1. Al(CH3O)Cl on Al-terminated Al3Ta(110): rev-vdW-DF2 length of the Al–Cl bond in the adsorbed state 2.14 angstrom